stibnite Sb2S3 [Pnma], Si on S's site, on the 4c site with 3 Sb neighbours at a mean 2.75 Å / HSE06 / closest silicon–sulfur distance, charge state +4: 2.14 Å / Si off-site displacement, q = +4: 2.36 Å / closest silicon–sulfur distance, charge state 0: 2.25 Å / Si off-site displacement, q = 0: 0.66 Å / closest silicon–antimony distance, charge state -2: 2.64 Å / Si off-site displacement, q = -2: 0.24 Å